Calculations on a neutral Ir-on-Y antisite defect in In4Ir2Y3 in P-6 (supercell size: 27 atoms, reference: pure elements) with MACE-MPA-0 (machine-learned potential) yield an E_f of 3.2 eV.
With r2SCAN, we obtain for a neutral vacant Fe site (site 1 of 6) in GaFe14Ge in Cmmm (supercell size: 32 atoms, reference: pure elements) an E_f of 2.1 eV.
With PBEsol, we obtain for a neutral vacant Mg site in AlFeMgO4 in Imma (supercell size: 28 atoms, reference: pure elements) an E_f of 7.1 eV.
With r²SCAN+D3(BJ)-ATM, we obtain for a neutral vacant Sn site in SnAlAu2Ba in P4/nmm (supercell size: 30 atoms, reference: pure elements) an E_f of 0.8 eV.
With MACE-MPA-0 (machine-learned potential), we obtain for a neutral Te vacancy (site 1 of 4) in YSb4Te7 in P-3m1 (36-atom cell, from the pure elements) (remark: doubtful: it includes the strain energy of another functional's geometry) an E_f of 1.3 eV.
With HSE06, we obtain for a neutral Ge-on-C antisite defect in SnSi4C2Ge3 in Cm (supercell size: 30 atoms, reference: pure elements) (remark: doubtful: it includes the strain energy of another functional's geometry) an E_f of -0.6 eV.
Calculations on a neutral O interstitial in Ti6PtIn in Pm-3 (32-atom cell, from the pure elements) with BEEF-vdW (remark: doubtful: it includes the strain energy of another functional's geometry) yield an E_f of -3.9 eV.
With MS0, we obtain for a neutral Au vacancy in Ba2PdAuAl4 in Amm2 (32-atom cell, from the pure elements) (remark: doubtful: it includes the strain energy of another functional's geometry) an E_f of 2.8 eV.
With PBEsol, we obtain for a neutral vacant Al site (site 1 of 3) in Al3Ga2P4As in Imm2 (supercell size: 30 atoms, reference: pure elements) an E_f of 4.4 eV.
With HSE06, we obtain for a neutral vacant Pd site in InPdSr in P-6m2 (supercell size: 36 atoms, reference: pure elements) (remark: doubtful: it includes the strain energy of another functional's geometry) an E_f of 1.6 eV.
With LDA, we obtain for a neutral vacant Cu site (4-fold site) in Ga4Cu3IrSr2 in P-4m2 (supercell size: 30 atoms, reference: pure elements) (remark: doubtful: it includes the strain energy of another functional's geometry) an E_f of 0.7 eV.
Calculations on a neutral vacant Fr site in Tl2FrCl3 in I4/mmm (supercell size: 30 atoms, reference: pure elements) with PBEsol yield an E_f of 4.1 eV.
With SevenNet-l3i5 (machine-learned potential), we obtain for a neutral As interstitial in Zn2Mg2CsAs3 in Pmmm (supercell size: 32 atoms, reference: pure elements) an E_f of 1.1 eV.
With r2SCAN, we obtain for a neutral Ge interstitial in Ge2Sb4STe7 in Pm (supercell size: 28 atoms, reference: pure elements) (remark: doubtful: it includes the strain energy of another functional's geometry) an E_f of 1.9 eV.
With vdW-DF3-opt2, we obtain for a neutral vacant Ru site (8-fold site) in Al3Cu2Ir2Ru3 in P-1 (supercell size: 30 atoms, reference: pure elements) (remark: doubtful: it includes the strain energy of another functional's geometry) an E_f of 0.8 eV.
With rVV10, we obtain for a neutral vacant Zr site (site 1 of 2) in ZrHfSe2Te2 in P3m1 (supercell size: 48 atoms, reference: pure elements) (remark: doubtful: the cell, or its vacuum, may be too small for this result) an E_f of 4.6 eV.
With vdW-DF-cx, we obtain for a neutral Ga vacancy (site 3 of 3) in InGa3P3As in Pm (32-atom cell, from the pure elements) (remark: doubtful: it includes the strain energy of another functional's geometry) an E_f of 3.5 eV.
With PET-OMat-S (machine-learned potential), we obtain for a neutral vacant Cr site in Ni3CrTe4 in P-43m (supercell size: 32 atoms, reference: pure elements) an E_f of 1.0 eV.
With r2SCAN, we obtain for a neutral Pt vacancy in Ru3PtGa4 in R-3m (32-atom cell, from the pure elements) an E_f of 2.1 eV.
With HSE06, we obtain for a neutral Al-on-Au antisite (site 3 of 3) in Ba2Au4AlGe3 in P-4m2 (30-atom cell, from the pure elements) (remark: doubtful: it includes the strain energy of another functional's geometry) an E_f of 0.5 eV.
Calculations on a neutral vacant Sb site (8-fold site) in LaMgSb2 in P4/nmm (supercell size: 64 atoms, reference: pure elements) with r2SCAN yield an E_f of 1.7 eV.
Calculations on a neutral vacant Ca site (site 2 of 2) in Ca8As5P in I-4 (supercell size: 28 atoms, reference: pure elements) with r2SCAN yield an E_f of 2.8 eV.
With r²SCAN+SOC, we obtain for a neutral P interstitial in PdBaP in P213 (supercell size: 24 atoms, reference: pure elements) (remark: doubtful: it includes the strain energy of another functional's geometry) an E_f of 1.4 eV.
With rev-vdW-DF2, we obtain for a neutral vacant Ge site (site 1 of 4) in Sn3Ge4S3Te4 in Cm (supercell size: 42 atoms, reference: pure elements) (remark: doubtful: it includes the strain energy of another functional's geometry) an E_f of 0.8 eV.
With SevenNet-l3i5 (machine-learned potential), we obtain for a neutral vacant Si site (site 3 of 3) in Ge3Si in P3 (Ge-rich environment, 72 atoms per supercell) an E_f of 1.4 eV.
With PBEsol, we obtain for a neutral Cd-on-Te antisite defect (next to 3 Cd and 3 Pb) in CdPb3Te4 in R-3m (supercell size: 32 atoms, reference: pure elements) an E_f of 1.7 eV.
Calculations on a neutral vacant Pd site (site 2 of 3) in Pd4Lu3 in R-3 (Lu-rich environment, 28 atoms per supercell) with PBEsol yield an E_f of 0.3 eV.
With r2SCAN, we obtain for a neutral vacant Sb site in CoTi6Sb2 in P-62m (supercell size: 27 atoms, reference: pure elements) an E_f of 4.0 eV.
Calculations on a neutral vacant Te site (site 2 of 2) in La8Ge3AsTe4 in R-3m (supercell size: 32 atoms, reference: pure elements) with PBEsol yield an E_f of 4.1 eV.
With N12, we obtain for a neutral La vacancy in LaYP2 in P4/mmm (32-atom cell, from the pure elements) (remark: doubtful: it includes the strain energy of another functional's geometry) an E_f of 7.3 eV.
With BLYP, we obtain for a neutral vacant Al site in AlCa2GeP in P21/m (supercell size: 30 atoms, reference: pure elements) (remark: doubtful: it includes the strain energy of another functional's geometry) an E_f of 1.5 eV.
With SCAN, we obtain for a neutral Mo-on-W antisite defect (next to 6 Se) in MoW3SSe7 in Cm (supercell size: 24 atoms, reference: pure elements) (remark: doubtful: it includes the strain energy of another functional's geometry) an E_f of -0.5 eV.